Calculated properties

rev-vdW-DF2 gives adsorbed OCHCH2CO on Ir(100) a shortest bond from adsorbate O to surface Ir of 2.00 Å, a shortest bond from adsorbate C to surface Ir of 1.98 Å, a longest O-C bond length within the adsorbate of 1.38 Å, a longest C-C bond length within the adsorbate of 1.55 Å and a longest C-H bond length within the adsorbate of 1.11 Å.